Calculated properties

## HfFe2SrO6 (P-6m2, no. 187)
DFT-PBEsol results
electronic DOS in a window of about ±0.2 eV centered on the Fermi energy: 0.656 states/eV per atom
spin polarisation in the vicinity of the Fermi level: -84.81 %
largest on-site spin moment: 3.939 μ_B

## WZr2Si2 (P4/mbm, no. 127)
hybrid DFT (HSE06) results
electronic DOS in a window of about ±0.2 eV centered on the Fermi energy: 0.239 states/eV per atom

## GeSi6C (R3m, no. 160)
DFT-PBEsol results
electronic DOS in a window of about ±0.2 eV centered on the Fermi energy: 0.056 states/eV per atom

## HfReSe3Te (P3m1)
hybrid DFT (HSE06) results
electronic DOS in a window of about ±0.2 eV centered on the Fermi energy: 0.237 states/eV per atom
spin polarisation in the vicinity of the Fermi level: 21.63 %
largest on-site spin moment: 2.183 μ_B